Simulation summary

Within r2SCAN+U, Li6NiO4 in Pmmn is found to have a Li–O nearest-neighbor distance of 1.88 Å and a Ni–O nearest-neighbor distance of 1.98 Å.